Computed values

AM05 run on KNa2SbS4 (I-42m) finished: direction-averaged hole mass mh (harmonic mean) = 1.133 m_0
r2SCAN meta-GGA run on GeSb2Se4 (10-11) (R-3m), 3.5 Å thin film finished: workfunction = 4.9 eV
WC run on CoCu4 (C2/m) (remark: doubtful: it includes the strain energy of another functional's geometry) finished: formation energy from the elements = 0.1 eV atom⁻¹
SCAN run on ordered Cd0.5Mg0.5S (11-20) (P3m1), 8.2 Å thin film finished: ionization potential (IP) = 6.7 eV